Computed values

compound & space group & case & theory & result \\
\hline
ZnRh$_2$NiC & P4/mmm & - & LDA (VWN) & density of states within about 0.2 eV of the Fermi level 0.246 states/eV per atom \\
Si$_3$CGe$_2$ & I$\bar{4}$m2 & -3.6% uniaxial strain along [110] & optPBE-vdW & volume 17.4 Å³/atom \\
OsHBr6 & C2/m & at 2 GPa & r2SCAN+D3(BJ) & highest zone-centre vibration of the computed cell 998.3 cm⁻¹; largest spin moment on one atom 1.593 μB \\
CaGa2Se2Te2 & Cccm & - & HISS & calculated smallest direct gap 2.218 eV; hole mass (harmonic mean over directions) 0.513 m_e \\
Cd$_2$Hg$_2$ZnTe$_5$ & R3m & - & HISS & calculated smallest direct gap 0.962 eV \\
Al$_4$AsS$_3$ & I4/mmm & +1.2% uniaxial strain along [001] & DFT-PBEsol & lowest optical phonon at the zone centre (negative if imaginary) 94.08 cm⁻¹ \\
V$_2$B$_3$ & Cmcm & +1% uniaxial strain along [100] & hybrid DFT (HSE06) & density of states within about 0.2 eV of the Fermi level 0.297 states/eV per atom; energy relative to the unstrained cell 1.289 meV/atom; uniaxial stress, positive in tension 5.104 GPa \\
SrCa$_2$Tl$_2$As$_4$ & C2/m & - & HISS & volume 29.8 Å³/atom \\
Cd9Li & P4/mmm & - & r2SCAN+SOC & density of states within about 0.2 eV of the Fermi level 0.322 states/eV per atom \\
Sn3S2Se4 & P-3m1 & +4.5% biaxial strain in the (0001) plane & HSE06+D3 & volume 26.7 Å³/atom \\
NaInS$_2$ & P3m1 & - & hybrid DFT (HSE06) & formation energy -0.91 eV/atom \\
Mg$_2$AgAu$_4$ & I4/mmm & - & DFT (r2SCAN) & resistivity at 300 K 7.7 μΩ cm \\